DFT results

r²SCAN+rVV10 run on Sr3Al2P4 [C2/c] finished: bulk elastic modulus = 57 GPa
r²SCAN+rVV10 run on I4/mcm Mo2B(001) on Fm-3m K2Te(110) (remark: this method failed a lab check: work of separation) finished: interfacial work of separation = 1.09 J m⁻²
r²SCAN+rVV10 run on Mo5Si3(110)/InP(110) finished: shortest interatomic distance across the interface = 2.31 Å, interfacial dipole = -0.0993 eV
r²SCAN+rVV10 run on W2C(010)/CaSb2O6(10-11) finished: shortest interatomic distance across the interface = 1.92 Å
r²SCAN+rVV10 run on I41/amd Sn(100) on P6/mmm YSi2(10-11), fit 3 finished: interfacial work of separation = 1.13 J m⁻², shortest interatomic distance across the interface = 2.70 Å, ΔΦ (film relative to the substrate) = -0.0706 eV
r²SCAN+rVV10 with HSE06 band edges run on AgInSe2(110)/SiO2(100) [P41212] stack finished: band offset VBM(film) − VBM(substrate) = 2.81 eV, band offset CBM(film) − CBM(substrate) = -3.87 eV
r²SCAN+rVV10 run on ilmenite-type CaSnO3(01-12)/t-HfO2(101) finished: interfacial work of separation = 1.68 J m⁻², shortest interatomic distance across the interface = 2.01 Å, interfacial dipole = -1.77 eV
DFT (r2SCAN) run on Zr3GaN [Cmcm] finished: density ρ = 6.92 g cm⁻³, energy relative to competing phases = -61 meV atom⁻¹, cohesive energy Ec = 6.13 eV per atom, electronic DOS g(EF) = 0.52 per eV per atom
r²SCAN+rVV10 with HSE06 band edges run on Cmcm CaSO4(001) on R-3 MgPSe3(0001) finished: band offset VBM(film) − VBM(substrate) = -1.74 eV, band offset CBM(film) − CBM(substrate) = 3.48 eV
r²SCAN+rVV10 run on NdGa2(0001)/hexagonal CdSe(10-10) finished: shortest interatomic distance across the interface = 2.96 Å, interfacial dipole = -0.793 eV
r²SCAN+rVV10 run on Ag(001)/TiAl-terminated Ti3AlN(001) interface finished: interfacial work of separation = 2.40 J m⁻², adhesion energy Wad (capped at twice the metal's surface energy) = 2.40 J m⁻², equilibrium contact angle = 31.5 deg, film–substrate separation = 2.26 Å
r²SCAN+rVV10 with HSE06 band edges run on RuAl(110)/WSSe monolayer (S side down) (remark: this method failed a lab check: a barrier's change between two contacts, against spectra) finished: n-type SBH = 0.690 eV, p-type SBH = 1.24 eV
r²SCAN+rVV10 with HSE06 band edges run on Pt(111)/PbI2 monolayer (remark: this method failed a lab check: a barrier's change between two contacts, against spectra) finished: p-type SBH = 2.05 eV
r²SCAN+rVV10 run on WN(0001)/ZrSi2(021) finished: interfacial work of separation = 4.74 J m⁻², shortest interatomic distance across the interface = 2.38 Å, ΔΦ (film relative to the substrate) = 0.476 eV
r²SCAN+rVV10 run on MgBr2(0001)/CuInSe2(101) finished: interfacial work of separation = 0.155 J m⁻², shortest interatomic distance across the interface = 3.50 Å, interfacial dipole = -0.0705 eV
r²SCAN+rVV10 with HSE06 band edges run on CsO(011)/InOF(100) stack finished: band offset VBM(film) − VBM(substrate) = 3.23 eV, band offset CBM(film) − CBM(substrate) = 3.31 eV
r²SCAN+rVV10 run on hexagonal CdSe(10-10)/SnO2(110) finished: interfacial work of separation = 1.19 J m⁻², shortest interatomic distance across the interface = 2.18 Å, interfacial dipole = -0.909 eV
DFT (r2SCAN) run on BaAs2P [C2/m] finished: rigidity modulus = 23 GPa, Young's modulus E = 59 GPa
r²SCAN+rVV10 run on P63/mmc C(0001) on C2/m MgV2O6(001) (remark: this method failed a lab check: work of separation) finished: interfacial work of separation = 0.290 J m⁻²
HSE06 with r²SCAN's spin-orbit shift run on MgI2 on phosphorene finished: calculated Eg(bottom layer) = 1.55 eV, calculated Eg(top layer) = 4.25 eV
r²SCAN+rVV10 run on TaGe2(10-10)/ScF3(110) (remark: this method failed a lab check: work of separation) finished: interfacial work of separation = 1.36 J m⁻²
DFT (r2SCAN) run on Mg2Ir5SiB2 [P4/mbm] finished: bulk elastic modulus = 259 GPa
r²SCAN+rVV10 run on Zr2Ni2Si3 [Cmcm] finished: work of adhesion to Cu(111) (r2SCAN+rVV10) = 2.87 J m⁻², interfacial energy γ with the copper (111) surface calculated using r2SCAN+rVV10 = 0.68 J m⁻², Wad/W_coh with Cu(111) (r²SCAN+rVV10) = 0.77
r²SCAN+rVV10 run on Au(111)/rutile-structured TiO2(101) interface (remark: this method failed a lab check: a work of adhesion's change between two substrates) finished: interfacial work of separation = 0.640 J m⁻², adhesion energy Wad (capped at twice the metal's surface energy) = 0.638 J m⁻², equilibrium contact angle = 119 deg [lab value: Au on TiO2: work of adhesion = 0.71 J/m² ((110) face, solid metal particles, ultrahigh vacuum, HRSEM particle shape)]